DFT results

PET-OMat-S (machine-learned potential) predicts that neutral N in an interstitial position in platinum telluride (PtTe) in R-3m, #166 (28-atom supercell, Te-rich conditions) has a formation energy of 2.82 eV.
PBEsol predicts that a neutral Y vacancy defect in sodium yttrium sulfide in R-3m, #166 (pure-element reservoirs, 28-atom supercell) has a formation energy of 9.97 eV.
WC predicts that the Cu-Zn compound Cu6Zn in R-3m, #166 (remark: doubtful: it includes the strain energy of another functional's geometry) has a formation energy of -0.02 eV/atom.
PBE gives Al4P3N in P-43m, #215 (remark: doubtful: it includes the strain energy of another functional's geometry) an energy of mixing from AlN and AlP in the F-43m structure of 175.5 meV/atom.
PW91 predicts that a neutral Si vacancy defect in SiC7 in P-42m, #111 (biaxially strained by +0.8% in the (001) plane, supercell of 32 atoms, carbon-rich) (remark: doubtful: it includes the strain energy of another functional's geometry) has a formation energy of 7.61 eV.
PBEsol predicts that a neutral Ta vacancy (site 2 of 4) in Ta5NbN6 in P-6 (36-atom cell) has a mean outward shift of the defect site's first shell of neighbours of 0.064 Å and a largest shift of a host atom of 0.093 Å.
PBEsol predicts that a (010)-oriented surface of Au-Cu-In compound AuCuIn8 in C222, #21 (slab thickness = 6.0 Å) has a surface energy of 0.52 J/m2.
PBE predicts that the (100) surface of Pb6S3Se2Te in C2/m (19.2 Å film) has a calculated band gap of 0.25 eV.